{"compound": "Rb2PdH6 (rubidium palladium hydride)", "space_group": "Fm-3m", "method": "DD-RSH-CAM", "computed smallest valence-to-conduction band gap at the same k-point [eV]": 6.321}
{"compound": "TiPt2Si6 (titanium platinum silicide)", "space_group": "P-3m1", "system": "in the TiNi2Si6 lattice", "method": "LAK", "DOS within ~0.2 eV of EF [states/eV per atom]": 0.355}
{"compound": "Sn8Ge3C5", "space_group": "Pm", "method": "PET-OMAD-S (machine-learned potential)", "mean atomic volume [A^3/atom]": 18.6}
{"compound": "Cd3Zn5S4Se4", "space_group": "P3m1", "method": "GGA-PBEsol", "mean atomic volume [A^3/atom]": 22.7}
{"compound": "intermetallic Ni7Al2", "space_group": "P-3m1", "method": "EAM (force field)", "mean atomic volume [A^3/atom]": 12.2}
{"compound": "4H-Ge", "system": "+1% uniaxial strain parallel to [0001]", "method": "HSEsol", "computed smallest valence-to-conduction band gap at the same k-point [eV]": 0.623}
{"compound": "Fe4CoNi3", "space_group": "P4/mmm", "method": "GGA-PBEsol", "mean atomic volume [A^3/atom]": 10.8}
{"compound": "Ir3Co2", "space_group": "I4/mmm", "method": "PET-OMat-S (machine-learned potential)", "elastic constant C44 [GPa]": 202.3, "νH": 0.230, "longitudinal sound velocity vl (polycrystalline) [km s⁻¹]": 5.142, "polycrystalline transverse sound velocity [km s⁻¹]": 3.046, "Debye temperature from elastic wave velocities [K]": 426.5}
{"compound": "Au3VS3Te", "space_group": "R3m", "method": "LDA", "hole effective mass mh* harmonically averaged over directions [m_e]": 0.490}
{"compound": "Zn3FeS4", "space_group": "I-42m", "method": "r²SCAN", "DOS within ~0.2 eV of EF [states/eV per atom]": 0.556, "spin polarization near the Fermi level [%]": -100, "largest single-site spin moment (m_max) [μ_B]": 3.423}
{"compound": "intermetallic Mo4Nb", "space_group": "I4/m", "system": "in the Mo4Cr lattice", "method": "TM", "computed VBM–CBM gap [eV]": 0.00}
{"compound": "VTeS", "space_group": "P2/m", "system": "spins alternating (010) planes", "method": "rVV10", "computed VBM–CBM gap [eV]": 0.00}
{"compound": "intermetallic RhNi5Cu4", "space_group": "P4/mmm", "method": "PET-OMat-S (machine-learned potential)", "remark": "without LO-TO splitting", "maximum zone-center phonon frequency (no LO-TO splitting) [cm⁻¹]": 277}
{"compound": "MoAl", "space_group": "Pmma", "method": "r²SCAN", "mean atomic volume [A^3/atom]": 15.2}
{"compound": "ZrGeSiN4", "space_group": "Imma", "system": "+1% biaxial strain parallel to (001)", "method": "r²SCAN", "me* [m_e]": 0.40}
{"compound": "Sn9Si2C", "space_group": "P3m1", "system": "-1.6% uniaxial strain parallel to [1-100]", "method": "MS-B86bl", "DOS within ~0.4 eV of EF [states/eV per atom]": 0.203}